low-density amorphous structure of InGaZnO4 at 5.24 grams per cubic centimetre, In atom (bonded to 5 O; 3.66 Å from the defect) at an O vacancy (charge 0; the missing O was bonded to 2 In and 2 Zn; nearest metals In at 1.5 Å, Zn at 2.3 Å, In at 2.3 Å, Zn at 3.3 Å and Ga at 3.4 Å) | LAK on r2SCAN geometries (remark: such values missed their lab check, which had only other elements; a learned potential made the glass) | C_Q(¹¹⁵In): 180 MHz